Sc$_{2}$Pt$_{2}$In in P4/mbm | r²SCAN | ΔH$_{f}$: -1.16 eV per atom
Ba$_{2}$Sc$_{2}$O$_{5}$ in P4/mmm, $\mathrm{Sr_{Ba}}$ center (8-fold site), substitution level 1/8 | DD-r²SCANH | calculated largest gap near E$_{F}$: 3.765 eV | calculated E$_{gap}$ (HOMO-LUMO): 3.765 eV